DFT results

When PtSO4 (space group Cc, No. 9) is calculated with r2SCAN+rVV10, the hole DOS effective mass is 17 m₀, the valence band effective density of states N_v at 300 K is 1.7e+21 per cm³ and the energy separation between the two highest valence bands is 0.00 eV.
When C16H28Cl6MnN4 (space group P-1, No. 2) is calculated with r2SCAN+SOC, the MCA constant is 0.0039 MJ/m³, the magnetic anisotropy energy (MAE) is 0.014 meV per magnetic atom and the spin magnetisation is 0.10 T.
When Co3RuIr12 (space group P4/mmm) is calculated with DFT-r2SCAN, the E_f is 0.01 eV/atom.
When La3Mg2Zn (space group Cmmm, No. 65) is calculated with DFT-r2SCAN, the La 5d partial density of states at the Fermi level per eV per La atom is 1.57, the La 4f partial density of states at the Fermi level per eV per La atom is 0.13 and the Zn 3d partial density of states at the Fermi level per eV per Zn atom is 0.022.
When LaIr2AlB (space group Cmcm, No. 63) is calculated with DFT-r2SCAN, the occupation n_3p per Al atom is 2.2, the mean energy of the filled aluminum 3p states measured from the Fermi level is -3.20 eV, the occupation n_2p per B atom is 2.3 and the mean energy of the filled boron 2p states measured from the Fermi level is -3.55 eV.
We ran r2SCAN shifted to the HSE06 gap on Sr5Si2N6 (space group C2/c) and found that its calculated energy difference ΔE (absorption onset minus band gap) is 0.82 eV, its photon energy hν at the 10 per micron onset of direct absorption is 3.66 eV, its direct optical absorption coefficient α at λ = 589 nm is 0.00 per μm and its maximum theoretical PV efficiency for a 0.5-micrometer-thick absorber (direct absorption only) is 2.3 %.
We ran DFT-r2SCAN on In5Ga (space group Cmmm) and found that its ε_1 at 633 nm is -43 and its optical dielectric constant (imaginary part, 633 nm) is 20.
We ran DFT-r2SCAN on Y2ReO5 (space group I4/m, No. 87) and found that its yttrium electric field gradient (V_zz) is 3.52 ×10²¹ V/m², its EFG asymmetry parameter η at the Y site is 0.65, its rhenium electric field gradient (V_zz) is 61.5 ×10²¹ V/m², its EFG asymmetry parameter η at the Re site is 0.00, its Re quadrupolar coupling constant C_Q (absolute value) is 2885 MHz and its highest Re NQR frequency is 866 MHz.